DFT results

r2SCAN gives a (321)-oriented tetragonal Zr5Ga3 surface (space group I4/mcm) a surface energy of 1.8 J/m².
r2SCAN predicts that a (001)-oriented tetragonal HfZr4C5 surface (space group I4/mmm) has a surface energy of 1.7 J/m².
PBEsol predicts that a (301)-oriented orthorhombic Ca3Au3In surface (space group Pnma) has a surface energy of 0.9 J/m².
r2SCAN predicts that the (100) surface of Mn9Ga7 (space group P4mm) has a surface energy of 1.5 J/m².
r2SCAN predicts that a (01-2)-oriented triclinic La7Ta8SbO8N16 surface (space group P1) has a surface energy of 1.4 J/m².
r2SCAN predicts that a (210)-oriented trigonal Sr24CrHf5O36 surface (space group P-3) has a surface energy of 0.9 J/m².
r2SCAN predicts that a (211)-oriented cubic Sr3V5O12 surface (space group Ia-3d) has a surface energy of 1.1 J/m².
r2SCAN gives the (11-1) surface of In8Tc(PF6)7F6 (space group P1) (remark: perhaps lowered by a distortion) a surface energy of 0.1 J/m².
r2SCAN gives a (1-12)-oriented triclinic HfZr3O8 surface (space group P-1) a surface energy of 1.4 J/m².
r2SCAN gives the (11-1) surface of SnGe7Si16S48 (space group C2) a surface energy of 0.5 J/m².
r2SCAN gives a (110)-oriented tetragonal Rb2MgSnTe4 surface (space group I-42m) a surface energy of 0.2 J/m².
r2SCAN gives the (001) surface of thortveitite-type Cd2As2O7 (space group C2/m) (remark: may be polar) a surface energy of 1.9 J/m².
r2SCAN+rVV10 predicts that the (102) surface of MgCdSi2P4 (space group I-4) has a surface energy of 1.0 J/m².
r2SCAN gives a (10-12)-oriented hexagonal NdPdSb surface (space group P6_3/mmc) a surface energy of 0.9 J/m².
r2SCAN+rVV10 gives a (021)-oriented monoclinic In15GaSb16 surface (space group Cm) a surface energy of 0.5 J/m².
r2SCAN gives the (101) surface of ThCoSi3 (space group I4mm) (no spin) a surface energy of 1.7 J/m².